* V_N+H defect near the interface of a pseudomorphic Al0.25Ga0.75N film on GaN(0001), 1.6 Å into the Al0.25Ga0.75N from interface 2, the N face, (000-1), of GaN against Al0.25Ga0.75N: r²SCAN (remark: one site in one model; the passivant doesn't stay bonded at the defect; not checked against measurements) binding energy (positive if bound) relative to interstitial H 5.0 Å into the Al0.25Ga0.75N (Fermi level at the VBM of GaN) 1.03 eV, binding energy (positive if bound) relative to interstitial H 5.0 Å into the Al0.25Ga0.75N (Fermi level at mid-gap of GaN) 1.03 eV